Q: What does r²SCAN+rVV10 give for rhombohedral Sc₂PbTiO₆ [No. 146]?
A: The theoretical bandgap is 2.8 eV.